First-principles data

clean (110) surface of RuAl, surface Ru atom (bonded to 6 Al and 4 Ru, and to N of the adsorbate; 0.2 Å above the adsorbate-free surface's top heavy atom) beside intact adsorbed SiMe3(NMe2), coverage 1.00 per nm² by RPBE ΔSCF on r2SCAN+rVV10 geometries (remark: its lab check passed, but had no case like this) -> EB(Ru 3d5/2) − EB(substrate Ru 3d5/2) 0.13 eV